Simulation summary

With ωB97M-V//ωB97X-D3(BJ), we obtain for gaseous SnMeBr3 (name: tribromo(methyl)tin) (remark: not checked against measurements) a vertical ionisation energy (VIE) of 10.59 eV, an adiabatic ionization potential of 9.84 eV, an EA_vert of 0.58 eV, an adiabatic electron affinity EA_ad of 1.94 eV and a VDE (anion) of 3.12 eV.
Calculations on SiHF2(a) → SiF2(a) + H(a) on the Rh(111) facet with harmonic transition-state theory on optB88-vdW//rev-vdW-DF2 (remark: the same calculation in rev-vdW-DF2 missed its lab check on barriers; the saddle is mainly another motion than the bond's breaking) yield a log10(kf/s⁻¹) at 200 °C of 12.0, a log10(kf/s⁻¹) at 300 °C of 12.0, a log10(kf/s⁻¹) at 400 °C of 12.1 and a log10 of the site-normalized backward rate constant in s⁻¹ at unit coverages, 300 °C of 4.2.
Calculations on an O atom (bonded to 3 In and 1 Ga; 3.15 Å from the defect) at an O vacancy (charge +2; the missing O was bonded to 2 In and 1 Ga; nearest metals Ga at 1.9 Å, In at 2.2 Å, In at 2.2 Å, In at 3.4 Å and In at 3.8 Å) in amorphous oxide with a metal composition of In:Ga:Zn = 3:1:1 with r2SCAN meta-GGA (remark: such values missed their lab check; a learned potential made the glass; includes a lasting rearrangement of the glass) yield an oxygen-17 quadrupolar coupling C_Q of -3.73 MHz and an EFG tensor asymmetry of 0.57.
With ωB97M-V/SMD//B3LYP-D4, we obtain for hydrolytic cleavage of the yttrium–oxygen bond of the Y2O3 model compound Y(OH)F(H2O)-OY(OH)2(H2O) by H2O in an aqueous medium (microsolvated by 3 additional waters, hydrolysis in pure water) (remark: this method missed its lab check; the change with temperature is unreliable; the metal has fewer neighbors than in many solids, so may react far more easily than its film; the metal may hold too few waters; ωB97M-V's barriers on metals are below measured ones; forms with a further bridge, which can be much lower, were left out) an overall free-energy barrier ΔG‡ (80 °C, largest climb from the reactants or any earlier minimum) of 50.3 kJ mol⁻¹, a common logarithm of the transition-state theory (TST) rate per bond per second in pure water at 80 °C of 5.4, an overall free-energy barrier ΔG‡ (160 °C, largest climb from the reactants or any earlier minimum) of 53.8 kJ mol⁻¹ and a common logarithm of the transition-state theory (TST) rate per bond per second in pure water at 160 °C of 6.5.
With ωB97M(2)//PBE0-D3(BJ), we obtain for the gas-phase reaction Sc(acac)3 → Sc(CH3C(O)CHC(CH2)O)(acac) + Hacac (Hacac: acetylacetone (enol), acac: acetylacetonate) (remark: not checked against measurements) a ΔH_rxn at 298 K of 296.5 kJ mol⁻¹.
With r²SCAN+rVV10, we obtain for one Zn atom on suspended single-layer 1T-PtS2 with a closest-spaced pair of V_S, one per face (as adsorbed) (remark: this method missed its lab check) a distance from the sheet's mid-plane of 1.36 angstrom.
Calculations on the reaction OH* + HCOOH → O2CH* + H2O on amorphous Al2O3 surface with an OH density of 7.2 nm⁻² (1.11 nm² slab cell, gas phase at 10 Pa) with transition-state theory on ωB97M-V//r²SCAN+rVV10 (remark: r2SCAN+rVV10 missed its lab check on sticking probabilities; one patch of a glass that a learned potential made; the slab has a lower form; with estimated vibrations) yield a base-10 logarithm of the reverse rate coefficient in s⁻¹ at 250 °C of 11.8 and a log10 of the reaction probability at 250 °C of -0.1.
Calculations on the reaction Hf(NMe2)4 → Hf(NMe2)3* + NMe2* (dissociative adsorption) on bare β-Ga2O3(010) (1.37 nm² cell) with r²SCAN+rVV10 yield a length of the newly formed Hf-O bond in the product of 1.89 angstrom and a length of the newly formed N-Ga bond in the product of 2.01 angstrom.
With ωB97M(2)//PBE0-D3(BJ), we obtain for the gas-phase reaction PbMe → Pb + Me (remark: spin-orbit coupling is treated only roughly) a bond-breaking enthalpy at 298 K of 145.5 kJ mol⁻¹.
Calculations on an inhibitor layer of pyridine (bound by pyridine → C5H4N* + ½ H2) on clean Pt(111) surface (grafting density 0.6 molecules/nm², 1.67 nm² simulation cell) with r²SCAN+rVV10 yield a mean d(C-Pt) of the bonds to the surface of 1.97 angstrom, a mean d(N-Pt) of the bonds to the surface of 2.03 angstrom, a mean net Bader charge of the largest adsorbed fragment per molecule of 0.04 e and a change in surface dipole moment per simulation cell from the uninhibited surface (positive when its positive end faces outward) of 0.87 e Å.
With PBEsol (partly with r²SCAN force constants) + T-matrix and Boltzmann transport, we obtain for Ru on Ge's site in diamond-cubic Ge (space group Fd-3m) (neutral, 1e20 defects/cm³) (remark: the same calculation in r2SCAN missed its lab check; from a small supercell, whose images affect the defect strongly; the host's gap nearly or wholly closes in this functional; sensitive to a small gap between the defect's levels) an average defect scattering rate of 0.5 THz phonons from the force-constant difference alone of 0.020 ns⁻¹, an average defect scattering rate of 1 THz phonons from the force-constant difference alone of 0.41 ns⁻¹, an average defect scattering rate of 1.5 THz phonons from the force-constant difference alone of 4.8 ns⁻¹, an average defect scattering rate of 2 THz phonons from the force-constant difference alone of 46 ns⁻¹, an average defect scattering rate of 3 THz phonons from the force-constant difference alone of 55 ns⁻¹ and an average defect scattering rate of 4 THz phonons from the force-constant difference alone of 3.8 ns⁻¹.
With r²SCAN+rVV10, we obtain for Si(nPr)Cl3 adsorbed on Si(100)-(2×1), with one H on each dimer atom (non-dissociative adsorption, θ = 0.85 nm⁻²) a closest-contact distance between adsorbate H and surface H atoms not bonded to each other of 2.29 angstrom.
Calculations on a free-standing (100) film of 5 cation layers cut from body-centred tetragonal (P42/mnm) GaN (Miller indices referred to a 5.5 × 5.5 × 3.2 Å cell, clean surface) with one-shot HSE06 on r²SCAN+rVV10 orbitals and geometries (remark: not checked against measurements) yield an E_surf (mean of both faces) of 1.20 J m-2, a ΔE vs. bulk WZ (P63mc) of 365.2 meV per cation and an energy of the crystal that it was cut from relative to the bulk wurtzite (P63mc) phase of 104.0 meV per cation.
Calculations on SiMe4 adsorbed on amorphous SiO2 with 4.1 OH per nm² (non-dissociative adsorption, θ = 0.69 nm⁻²) with r²SCAN+rVV10 (remark: one small patch, and a learned potential made the glass; the surface is metastable, as it has a lower form) yield a closest nonbonded contact between adsorbate C and surface H of 2.15 angstrom and a largest Si-C bond length change, adsorbed minus free molecule of 0.014 angstrom.
Calculations on gaseous SiMe3(OiPr) (name: isopropoxytrimethylsilane) with ωB97M-V//ωB97X-D3(BJ) (remark: not checked against measurements) yield a vertical ionisation energy (VIE) of 9.56 eV and an adiabatic ionization potential of 9.08 eV.
Calculations on the gas-phase reaction HfF(NMe2)3 → HfF(NMe2)2 + NMe2 with a collision-limit estimate on ωB97M-V//PBE0-D3(BJ) (remark: not checked against measurements) yield a log10 of an upper bound on the high-pressure rate constant in s⁻¹ at 200 °C of -23.3, a log10 of an upper bound on the high-pressure rate constant in s⁻¹ at 300 °C of -15.8 and a log10 of an upper bound on the high-pressure rate constant in s⁻¹ at 400 °C of -10.5.
With r²SCAN+rVV10, we obtain for a surface Cu atom (bonded to 9 Cu, and to Cl and Sn of the adsorbate; level with the adsorbate-free surface's top heavy atom) beside reacted SnCl4 (split into Cl2Sn (on Cu) and 2 × Cl (on Cu)) on clean Cu(111) surface (areal coverage of 1.14 per square nanometer) (remark: other products may be lower) a d_min(Cu–Cu) of 2.47 angstrom, a max. Cu-Cu bond distance of 2.55 angstrom, a d(Cu–Cl_ads) of 2.47 angstrom and a d(Cu–Sn_ads) of 2.75 angstrom.
With HSE06 hybrid DFT, we obtain for Pca2₁ ZrO2 with 6.25% Al on cation sites, compensated by vacancies on 1.56% of O sites (unstressed, one Zr30Al2O63 special quasi-random structure, single-domain, long axis labelled 1, positive 3 along the polarization relative to the fluorite parent phase) (remark: not checked against measurements) a piezoelectric strain constant d31 of -2.8 pm/V, a piezoelectric strain constant d32 of -3.3 pm/V, a piezoelectric strain constant d15 of -3.7 pm/V and a piezoelectric strain constant d24 of 13.6 pm/V.
With HSE06-D3(BJ)//r²SCAN+rVV10, we obtain for the reaction HfCl* + F* + HCl(g) → HfCl2* + HF(g) at a top Hf atom (originally bonded to already come out onto the surface, 6.3 Å from its site, and has 6 F) on fluorinated monoclinic HfO2(-111), with 18.3 F per nm² (in a rebuilt form of the surface, 1.31 nm² cell) (remark: not checked against measurements; the surface has many rebuilt forms, and lower ones may exist; the surface is metastable, as it has a lower form) a reaction energy of ligand uptake of 0.15 eV.
With ωB97M-V without VV10//ωB97X-D3(BJ), we obtain for gaseous GeH3Ph (name: phenylgermane) (remark: not checked against measurements) a mean electronic polarisability at zero frequency of 15.2 Å^3.
With scalar-relativistic r²SCAN, we obtain for an isolated system of one neutral aluminum atom and one neutral lanthanum atom (lowest electronic state found, unrestricted calculation) a net unpaired electron count at an internuclear distance of 0.3 Å of 4, a net unpaired electron count at an internuclear distance of 0.35 Å of 2, a net unpaired electron count at an internuclear distance of 0.4 Å of 2, a net unpaired electron count at an internuclear distance of 0.45 Å of 2, a net unpaired electron count at an internuclear distance of 0.5 Å of 2 and a net unpaired electron count at an internuclear distance of 0.6 Å of 2.
With r²SCAN+rVV10, we obtain for B1-phase GaN with Zn occupying 4.17% and Hf occupying 4.17% of cation sites (cell and ions relaxed to zero stress, single Ga44Zn2Hf2N48 SQS cell) a volume per cation site of 18.98 Å^3.
Calculations on the reaction Rh(C2H5)F3* → RhF3* + C2H5* on Al/Rh-terminated RhAl(110) with r²SCAN+rVV10//rev-vdW-DF2 (remark: this method puts whole depositions too far uphill) yield a reaction energy with each species adsorbed separately of 1.30 eV.
Calculations on the reaction BH3* → BH2* + H* on Ru(0001) precovered with 5.9 Cl per nm² (1.02 nm² cell) with rev-vdW-DF2 yield a length of the breaking B-H bond in the transition state of 2.47 angstrom, an abs(ν_imag) at the TS, rigid slab of 216 cm-1, a q_ads(TS), net Bader charge of -0.23 e and a ZPE correction to Ea,fwd of -0.10 eV.
With LC-ωPBE, we obtain for a Ga dangling bond back-bonded to three N atoms near the interface of Si3N4 on the polar faces of Al0.25Ga0.75N (0.6 Å into the Al0.25Ga0.75N from interface 1, the metal face, (0001), of Al0.25Ga0.75N against Si3N4, total charge 0, reaction: among the atoms of Ga• + HF, a step that breaks Al-H and N-H and forms H-H) (remark: one path at one site in one model; a carrier stays in the bands, so the reacting atoms have another charge; not checked against measurements) a reaction energy at infinite separation of reactants and products of -0.44 eV.
Calculations on interstitial F in amorphous In-Ga-Zn oxide (In:Ga:Zn = 1:3:6) (charge -1, as a fluoride ion, with F bonded to Zn at 2.06 Å, Ga at 2.17 Å, Zn at 2.19 Å, Zn at 2.37 Å) with r2SCAN meta-GGA (remark: a learned potential made the glass) yield a wavenumber of the highest harmonic normal mode of the defect in a frozen host of 369 cm-1 and a Bader charge q_Bader of that F of -0.82 e.
Calculations on gaseous TaCl(OH) (name: chloro(hydroxo)tantalum) with binary-encounter-Bethe (BEB) theory on Hartree-Fock orbitals with an ωB97M-V threshold (remark: not checked against measurements; Hartree-Fock's electronic state may differ from DFT's; a ground state's spin is unsure) yield a 8 eV total electron ionisation (EI) cross-section of 0.0751 Å², a 10 eV total electron ionisation (EI) cross-section of 0.584 Å², a 12 eV total electron ionisation (EI) cross-section of 1.19 Å², a 15 eV total electron ionisation (EI) cross-section of 2.60 Å², a 20 eV total electron ionisation (EI) cross-section of 4.99 Å² and a 30 eV total electron ionisation (EI) cross-section of 7.87 Å².
With HSE06 on r²SCAN geometries, we obtain for an O atom (bonded to 1 Ga and 2 Zn; to 1 Ga and 3 Zn without the defect; 2.64 Å from the defect) at an O vacancy (charge +2; the missing O was bonded to 1 Ga and 3 Zn; nearest metals Zn at 2.3 Å, Zn at 2.4 Å, Ga at 2.7 Å, Zn at 2.7 Å and Zn at 3.2 Å) in amorphous Ga-Zn oxide (Ga:Zn = 1:5) (remark: such values missed their lab check; a learned potential made the glass) an oxygen-17 quadrupolar coupling C_Q of 5.43 MHz.
With HSE06 hybrid DFT, we obtain for carbon substituting for selenium in a free-standing black-phosphorus-like puckered SnSe monolayer (remark: a lower bound, as the guest's own compounds aren't counted; not checked against measurements) an E_form (neutral), Sn-rich, C from graphite of 3.89 eV and an E_form (neutral), Se-rich, C from graphite of 4.68 eV.
With transition-state theory on r²SCAN+rVV10, we obtain for the reaction MoCl5 → MoCl4* + Cl* at a full inhibitor layer of acetylacetone (enol) (bound by Hacac → C5H7O2* + ½ H2; 2.7 per nm²), less one molecule per cell, on clean W(110) surface (1.48 nm² slab cell, gas phase at 10 Pa) (remark: not checked against measurements; from a constrained structure, not a true saddle; other bonds change too; with estimated vibrations) a kB T² d ln k/dT for the reaction from the adsorbed state at 400 °C of 0.44 eV, a log10 of the attempt frequency for reaction from the adsorbed state in s⁻¹ at 400 °C of 13.2, a log10 of the rate constant from the adsorbed state in s⁻¹ at 400 °C of 9.9, a base-10 logarithm of the reverse rate coefficient in s⁻¹ at 400 °C of 10.4 and a log10 of the forward rate per site in s⁻¹ at 400 °C, ignoring the reverse reaction of 4.1.
With PBEsol ΔSCF on r²SCAN+rVV10 geometries, we obtain for a surface Ni atom (bonded to 4 Si, and to In of the adsorbate; level with the adsorbate-free surface's top heavy atom) beside reacted InCl3 (split into In (on Ni) and 3 × Cl (on Si)) on NiSi(010) (clean surface, Pnma indexing, b = shortest axis) (areal coverage of 0.89 per square nanometer) (remark: its lab check passed, but had no case like this; the thin slab distorts; the surface is metastable, as it has a lower form; other products may be lower) a Ni 2p3/2 BE shift from the substrate signal of -0.52 eV.
With PBEsol (partly with r²SCAN force constants) + T-matrix and Boltzmann transport, we obtain for K_In in bixbyite In2O3 (S6 site of the In sublattice, net charge -2, 1x10^20 defects per cm^3, ignoring scattering by free electrons and holes) (remark: the same calculation in r2SCAN missed its lab check on dopants that give free carriers; the defect's scattering is probably a little low; rough, as an atom is too loosely held to be harmonic) an average defect scattering rate of 0.5 THz phonons from the force-constant difference alone of 0.040 ns⁻¹, an average defect scattering rate of 1 THz phonons from the force-constant difference alone of 0.81 ns⁻¹, an average defect scattering rate of 1.5 THz phonons from the force-constant difference alone of 55 ns⁻¹, an average defect scattering rate of 2 THz phonons from the force-constant difference alone of 20 ns⁻¹, an average defect scattering rate of 3 THz phonons from the force-constant difference alone of 57 ns⁻¹ and an average defect scattering rate of 4 THz phonons from the force-constant difference alone of 68 ns⁻¹.